Simulation summary

Pd2In3 intermetallic (P-3m1), Y_Pd, doped with 16.7% yttrium by optB88-vdW → DOS near E_F (about ±0.4 eV) 0.417 states/eV per atom
ordered Mg0.5Zn0.5SiO3 (C2/c) by PBEsol → harmonic average of the effective mass of holes over crystal directions 4.853 m₀, G_VRH 60.42 GPa, Hill Young's modulus E_H 148.9 GPa, Hill-averaged Poisson ratio 0.232, polycrystalline P-wave velocity 6.870 km/s
manganese titanium vanadium selenide (MnTiVSe4) (P1), Mg_Ti, 1-in-4 replacement by PBEsol → DOS near E_F (about ±0.4 eV) 0.534 states/eV per atom, DOS spin polarization near E_F 2.85 %, net μ_spin per cell 0.115 μ_B, maximum local spin moment 3.735 μ_B
Ti3MoSi4 (Cmc21), Ge substituting for Si (site 3 of 3), 12.5% Ge by r2SCAN → a 7.350 Å, lattice constant b 9.924 Å, unit-cell parameter c 6.421 Å, avg. dopant–NN distance (9 neighbors) 2.606 Å, volume change per atom 1.089 %
Rb2KPdF6 (I4/m) by r2SCAN → a 6.158 Å, unit-cell parameter c 9.450 Å
Sr2Ag4ZnSn3 intermetallic (P-4m2), neutral V_Ag (site 3 of 3), cell size N_atoms = 30 by vdW-DF3-opt2 → DOS near E_F (about ±0.4 eV) 0.473 states/eV per atom
Na2CdSTe (P3m1), Al_Cd, 1-in-9 replacement by HSE06 → substitution energy 1.04 eV
ordered Cd0.5Hg0.5Te (Pm), neutral V_Hg (site 2 of 3), 24-atom supercell, referenced to the pure elements by LAK (remark: doubtful: it includes the strain energy of another functional's geometry) → ΔE_f 1.10 eV
AgCu2Al2 (P4/mbm), (100) surface, 10.7 Å film by PBEsol → surface formation energy 1.28 J/m^2
Cu3Zn intermetallic (P63/mmc) by r2SCAN → DOS near E_F (about ±0.2 eV) 0.254 states/eV per atom
Nb2Ir2GaBi (Fdd2), Os substituting for Ir, 1 in 8 by PBEsol → calculated width of the largest electronic gap close to E_F 0.282 eV, calculated gap between the highest occupied and lowest unoccupied levels 0.000 eV
ordered In0.8Ga0.2As0.4Sb0.6 (Imm2), (100) facet, 8.9 Å slab by PET-OMat-S (machine-learned potential) → surface formation energy 0.36 J/m^2